film of monoclinic TaSe3(10-1) on tetragonal LuPO4(100); r2SCAN+rVV10; shortest interfacial contact distance 3.04 Å; interface dipole Δ -0.291 eV
Ir(111) on top of rutile-type TiO2(110); r2SCAN+rVV10; interfacial distance 1.96 Å